Simulation summary

* the gas-phase reaction SiCl(OMe)3 → SiCl(OMe)2 + OMe: ωB97M-V//PBE0-D3(BJ) (remark: not checked against measurements) BDE at 298 K 511.7 kJ mol⁻¹, Gibbs free energy change of the reaction at 298 K and 1 bar 456 kJ mol⁻¹, Gibbs free energy change of the reaction at 500 K and 1 bar 418 kJ mol⁻¹, Gibbs free energy change of the reaction at 700 K and 1 bar 379 kJ mol⁻¹
* cubic STO, nickel interstitial defect (Ni_i): DFT-r2SCAN nearest-neighbour Ni–O distance, charge state +4 1.79 angstrom, nearest-neighbour Ni–O distance, charge state +3 1.77 angstrom, nearest-neighbour Ni–O distance, charge state +1 1.98 angstrom
* Si (space group Fd-3m), Te on Si's site at the coherent twin boundary on (111), charge 0: r2SCAN (VASP) (remark: not checked against measurements) segregation energy at the site closest to the fault plane (negative = bound) 0.008 eV, segregation energy at the lowest-energy site near the fault (negative = bound) -0.130 eV
* Si2H6/c-TaN(100), clean surface, distorted, coverage 0.65 per nm², reacted: split into 2 × SiH3 (on Ta), 1 Si-Si bond opened: rev-vdW-DF2 (remark: the same calculation in r2SCAN+rVV10 missed its lab check; the thin slab distorts; the surface is metastable, as it has a lower form; other products may be lower) reactive chemisorption energy, gas-phase reference (negative = exothermic) -2.21 eV